At the DFT-PBEsol level, RuNi4Al5 (space group P4/mmm) shows a volume per atom of 12 A^3/atom.